Computed values

otherwise hydrogen-terminated Si(110) surface, band of the Si-H stretch of SiH bonded to Ge and two Si (one mode per cell) at the reacting site before the step GeH3* → GeH* + H2(g) (at two bonded surface atoms (Ge-GeH3 and Ge-H)), 1.3 nm² surface cell | r2SCAN+rVV10 (remark: not checked against measurements; this method's intensities are noisy on Si and Ge, and weak ones by twofold or more) | integrated IR absorption intensity per cell, polarised along the surface normal 8.6 km/mol